Computed values

| Formula | Symmetry | Theory | Remark | Total magnetic moment per atom [Bohr magnetons per atom] |
|---|---|---|---|---|
| Zr6CoAs2 | P-62m | r2SCAN+rVV10 | - | 0.0 |
| TmZr5 | P-62m | r²SCAN | 4f moments left out | 0.0 |
| Li2SrGeSe4 | I-42m | HSE06+D3 | - | 0.0 |
| wurtzite-derived ZnSiN2 | - | HSE06+D3 | - | 0.0 |